Simulation summary

Task: estimate the PET-OMat-S (machine-learned potential) result for BiMg4Pd in C2/c, no. 15.
Answer: formation energy per atom -0.33 eV atom⁻¹